Simulation summary

Compound, Space group, Functional, Highest polar LO phonon frequency [cm⁻¹]
monoclinic Ag₂F₆Sr, "P2₁/m, #11", r2SCAN and HSE06, 481